Formula  Space group  Case  Functional  Remark  Result
ZrSi$_2$  Cmcm  $\mathrm{O_{i}}$  RPBE  not checked against measurements  ΔE$_f$ relative to the most stable O site (Zr-rich limit set by E$_f$ = 0 for a native defect) 1.01 eV; ΔE$_f$ relative to the most stable O site (Si-rich limit set by E$_f$ = 0 for a native defect) 0.48 eV; formation energy relative to the most stable O site, at the midpoint of the chemical potential range 0.27 eV
bare Co(0001)  -  reaction Ru(EtCp)2 → Ru(EtCp)* + EtCp* (Ru(EtCp)2 = bis(ethylcyclopentadienyl)ruthenium) at a full inhibitor layer of butanal (bound by butanal → C4H7O* + ½ H2; 6.1 per nm²), 1.47 nm² cell, gas at 10 Pa  transition-state theory on rev-vdW-DF2//r2SCAN+rVV10  not checked against measurements; a structure isn't fully relaxed; a surface atom is drawn up, over an unknown barrier; from a constrained structure, not a true saddle; the final products' energy is unknown; the top may be a constrained point on the way into the layer; with estimated vibrations  log10 of the net rate per site in s⁻¹ at 150 °C, ignoring competing reactions -53.7; log10 of the net rate per site in s⁻¹ at 250 °C, ignoring competing reactions -43.7; log10 of the net rate per site in s⁻¹ at 350 °C, ignoring competing reactions -36.8
the gas-phase ligand exchange Ni(CH2CHCH2)Cp + AlH(CH3)2 → NiHCp + Al(CH2CHCH2)(CH3)2  -  -  collision-limit rate theory on r2SCAN-D4//ωB97X-D3(BJ)  not checked against measurements; no saddle was found, and the real rate may be far lower; needs a change of spin, so may be far slower  base-10 logarithm of an upper bound to the triplet-path bimolecular rate constant in cm³ molecule⁻¹ s⁻¹ at 100 °C in the high-pressure limit -23.7; base-10 logarithm of an upper bound to the triplet-path bimolecular rate constant in cm³ molecule⁻¹ s⁻¹ at 200 °C in the high-pressure limit -20.2; base-10 logarithm of an upper bound to the triplet-path bimolecular rate constant in cm³ molecule⁻¹ s⁻¹ at 300 °C in the high-pressure limit -17.9; base-10 logarithm of an upper bound to the triplet-path bimolecular rate constant in cm³ molecule⁻¹ s⁻¹ at 400 °C in the high-pressure limit -16.3
zinc- and oxygen-doped cubic rocksalt Al$_{0.75}$Sc$_{0.25}$N (8.33% of cation sites and 8.33% of anion sites, respectively)  -  0 GPa, Al$_{32}$Sc$_{12}$Zn$_4$N$_{44}$O$_4$ quasirandom supercell, single configuration  DFT (LDA)  not checked against measurements  unit-cell edge length a 4.154 Å
gaseous RhMe3  -  name: trimethylrhodium  ωB97X-D3(BJ)  -  Hirshfeld partial charge on rhodium 0.37 e; Hirshfeld charge on each CH3 ligand -0.12 e
ZnF$_2$(110) surface  -  ligand transfer F* + Hhfac → hfac* + HF, which hands hfac to a top Zn atom (originally bonded to 5 F), 1.65 nm² surface cell  r2SCAN+rVV10  the product has a lower form  ZPVE correction to ΔE$_{rxn}$ (separated products relative to separated reactants) -0.10 eV
Si$_{44}$N$_{62}$H$_{26}$ model of a-SiN:H with 20% hydrogen content  -  reaction Si-N + H2 → Si-H + H-N of one molecule with one Si-N bond, at one 1.78 Å bond selected for low product energy, attacked Si coordinated by 4 N, leaving N by 3 Si, Si–N–Si angles of 124° and 124° to the breaking bond  transition-state theory on r2SCAN+rVV10  not checked against measurements; the glass is a bond-switching model; other bonds change too; no tunnelling or back reaction  log₁₀(k$_0$/s⁻¹) at 900 °C, with the zero-point term absorbed into the prefactor k$_0$ 11.9
reaction cyclo[C(CH2CH3)CH2CH2CHCH]* → EtCpH* + H* on Ni/Si-terminated NiSi(111)  -  EtCpH: 1-ethylcyclopentadiene  rev-vdW-DF2  not checked against measurements  energy of reaction with all species adsorbed separately 0.23 eV
beta-ZrF$_4$ (100)  -  reaction ZrCl4* → Zr vacancy + ZrCl4(g) at a top Zr atom (originally bonded to 6 F), 1.54 nm² surface cell  rev-vdW-DF2//r2SCAN+rVV10  not checked against measurements; a state may be metastable  energy to desorb the etch product 1.45 eV
the aqueous cleavage of the Ge-Ge bond of GeH3-GeH3 (a cluster model of germanium) by OH⁻  -  3 further explicit waters, etchant at 1 mol/L, direct path with no adduct  ωB97M-V/SMD//B3LYP-D4  this method missed its lab check; the change with temperature is unreliable; ωB97M-V's barriers for Ge and SiGe are far above those from measured etch rates  ΔG‡ at 80 °C (maximum rise in G from the reactants or any prior minimum) 113.8 kJ mol⁻¹; per-bond log10 TST rate (rate in s⁻¹) for 1 M etchant at T = 80 °C -4.0
zinc-blende CdS  -  $\mathrm{N_{S}}$, atoms exchanged with reservoirs of the pure elements  rev-vdW-DF2 with HSE06 band edges  not checked against measurements  energy of defect formation with the Fermi level at the gap centre 3.47 eV; stable charge state q at midgap E$_F$ -1 e
reaction H$_2$O$_2$ + Sn(OH)$_3$(OSi(OH)$_3$) → Sn(OH)$_3$(OOH) + Si(OH)$_4$ in aqueous solution  -  undissociated species, c = 1 mol/L, pure H2O as implicit solvent only  r2SCAN-D4/SMD//B3LYP-D4  checked against only a few measurements  Δ$_r$G(25 °C) 9.0 kJ mol⁻¹